DFT results

r²SCAN+rVV10 predicts that CaZn$_{2}$P$_{2}$ (space group No. 164) has a B$_{0}$ of 77 GPa.
r²SCAN gives HfTaB$_{3}$ (space group No. 63) a B$_{0}$ of 277 GPa.
r²SCAN+rVV10 predicts that hexagonal Ge$_{2}$Sb$_{2}$Te$_{5}$ has a B$_{0}$ of 37 GPa. When Ge2Sb2Te5 (P-3m1) is measured, the bulk modulus is 44 GPa (trigonal, Birch-Murnaghan fit).
r²SCAN gives Cu$_{2}$In$_{2}$Se$_{3}$S (space group No. 5) a B$_{0}$ of 64 GPa.
r²SCAN predicts that TiP-type ZrAs (space group P63/mmc) has a B$_{0}$ of 126 GPa.
r²SCAN+rVV10 gives Ba$_{2}$YAg$_{5}$S$_{6}$ (space group No. 12) a B$_{0}$ of 62 GPa.
r²SCAN+rVV10 predicts that MgZn$_{2}$P$_{2}$ (space group No. 164) has a B$_{0}$ of 82 GPa.
r²SCAN predicts that Nd2Rh4In3 (space group Cmce) has a B$_{0}$ of 119 GPa.
r²SCAN+U gives beta-CrAsO$_{4}$ a B$_{0}$ of 109 GPa.
r²SCAN+rVV10 gives YTaC$_{2}$ (space group No. 166) a B$_{0}$ of 225 GPa.
r²SCAN gives YSc$_{2}$Te (space group No. 63) a B$_{0}$ of 66 GPa.
r²SCAN predicts that GdAg$_{3}$ (space group No. 59) has a B$_{0}$ of 82 GPa.
r²SCAN+rVV10 gives Sr$_{3}$Al$_{2}$As$_{4}$ (space group No. 15) a B$_{0}$ of 51 GPa.
r²SCAN gives tetragonal SmCo4B4 (space group #86) a B$_{0}$ of 207 GPa.
r²SCAN+U predicts that BaYFeO$_{4}$ (space group No. 62) has a B$_{0}$ of 140 GPa.
r²SCAN+rVV10 gives CuCdVO4 (space group Cmcm) a B$_{0}$ of 123 GPa.
r²SCAN predicts that Ni$_{2}$Zn$_{3}$Si (space group No. 227) has a B$_{0}$ of 153 GPa.
r²SCAN+D4 gives YCl (space group R-3m) a B$_{0}$ of 25 GPa.
r²SCAN gives Y$_{5}$ZrN$_{4}$ (space group No. 12) a B$_{0}$ of 117 GPa.
GGA-PBEsol predicts that BaBi$_{2}$O$_{6}$ (space group No. 162) has a B$_{0}$ of 75 GPa.
r²SCAN predicts that Y$_{12}$Co$_{6}$Si (space group No. 204) has a B$_{0}$ of 57 GPa.
r²SCAN+rVV10 predicts that HoCoGa3Ge (space group I4mm) has a B$_{0}$ of 104 GPa.
r²SCAN predicts that HfAs$_{2}$ (space group No. 62) has a B$_{0}$ of 122 GPa.
GGA-PBEsol predicts that Rh$_{2}$As (space group No. 62) has a B$_{0}$ of 217 GPa.
r²SCAN+rVV10 gives MgPdF$_{6}$ (space group No. 148) a B$_{0}$ of 47 GPa.
r²SCAN+rVV10 predicts that BaGa$_{2}$Se$_{2}$S$_{2}$ (space group No. 66) has a B$_{0}$ of 34 GPa.
r²SCAN+rVV10 predicts that CdGaSbTe (space group No. 31) has a B$_{0}$ of 48 GPa.
r²SCAN+rVV10 gives RuAl3 (space group P42/mnm) a B$_{0}$ of 124 GPa.
GGA-PBEsol predicts that CeNi$_{2}$Si$_{3}$ (space group No. 139) has a B$_{0}$ of 146 GPa.
r²SCAN predicts that Lu7Y8VO16(O2)8 (space group Cm) has a B$_{0}$ of 167 GPa.
r²SCAN+rVV10 predicts that Li2PtSb (space group F-43m) has a B$_{0}$ of 92 GPa.
r²SCAN predicts that LaNi$_{4}$Pt (space group No. 65) has a B$_{0}$ of 158 GPa.